DFT results

| Compound | Space group | Case | Functional | Remark | Valence band maximum below the vacuum level [eV] |
|---|---|---|---|---|---|
| PbFCl-type BaFI | - | (100) surface, 4.6 Å thick | HSE06@PBE | - | 7.06 |
| SnSi<sub>3</sub> | Fmm2 | (010) surface, film thickness: 19.2 Å, termination: H | DFT (PBEsol) | - | 4.27 |
| InSc<sub>3</sub>N<sub>4</sub> | R-3m | (11-20) surface, 6.4 Å thick | WC | - | 3.75 |
| beta-NaFeO2-type zinc germanium nitride | - | (100) surface, 8.2 Å thick | DFT (PBE) | - | 5.50 |
| SrLiSbS<sub>3</sub> | P2<sub>1</sub>/c | (010) surface, 12.4 Å thick | HSE06@PBE | - | 5.56 |
| PdTiSi<sub>2</sub> | Pmc2<sub>1</sub> | (010) surface, 4.8 Å thick | DFT (PBEsol) | - | 4.75 |
| BiAgAsCl | R3m | atomically thin sheet, 1 monolayer | r2SCAN+D3(BJ) | doubtful | 4.06 |
| InSc<sub>4</sub>N<sub>5</sub> | I4/m | (001) surface, 4.5 Å thick | rev-vdW-DF2 | - | 4.12 |
| indium phosphide (InP) | - | (110)-oriented film, thickness ≈ 8 Å, As substituted for the outermost P | HSE06 hybrid DFT | - | 5.35 |
| 3C-SiC | F-43m | (110) surface, 6.2 Å film, hydrogen-capped | DFT (PBE) | - | 5.16 |
| scheelite zirconium germanate | - | (001) surface, 10.5 Å thick | r2SCAN meta-GGA | - | 7.83 |
| AlIn<sub>4</sub>P<sub>3</sub>As<sub>2</sub> | R3m | (11-20) surface, 4.2 Å thick | HSE03 | - | 5.72 |